Computed values

- TiO2 (Pnma), -1.5% biaxial strain in the (001) plane: PET-OMat-S (machine-learned potential) total energy per atom referenced to zero strain 0.842 meV per atom, mean in-plane normal stress in the tension-positive convention -0.532 GPa
- MgZn4S5 (R3m), -1.2% uniaxial strain along [11-20]: DFT (PBEsol) total energy per atom referenced to zero strain 0.843 meV per atom, uniaxial stress σ (positive in tension) -1.040 GPa
- Cd2 O6 Sn1 Ti1 (R3), -0.8% biaxial strain in the (0001) plane: DFT (r2SCAN) total energy per atom referenced to zero strain 1.696 meV per atom, mean in-plane normal stress in the tension-positive convention -2.571 GPa
- calcite CaCO3 (R-3c), -0.8% biaxial strain in the (0001) plane: PET-OMat-S (machine-learned potential) total energy per atom referenced to zero strain 0.748 meV per atom, mean in-plane normal stress in the tension-positive convention -1.241 GPa
- Cd1 F2, sheet, +3.2% uniaxial strain along a shortest lattice vector, other dimensions held: DFT (r2SCAN) total energy per atom referenced to zero strain 4.475 meV per atom, in-plane uniaxial stress (+ tensile, − compressive) 1.484 N/m
- O4 Si1 Ti1 (C2), +1.5% biaxial strain in the (001) plane, other dimensions held: DFT (PBE) total energy per atom referenced to zero strain 6.487 meV per atom, mean in-plane normal stress in the tension-positive convention 3.508 GPa
- Co1 Fe2 Ni1 (P4mm), +4.5% uniaxial strain along [110]: PET-OMat-S (machine-learned potential) total energy per atom referenced to zero strain 17.20 meV per atom, uniaxial stress σ (positive in tension) 10.94 GPa
- Ga1 In3 N6 Sc2 (Cm), -2.4% biaxial strain in the (001) plane: PET-MAD-S 1.6 (machine-learned potential) total energy per atom referenced to zero strain 14.83 meV per atom, mean in-plane normal stress in the tension-positive convention -8.578 GPa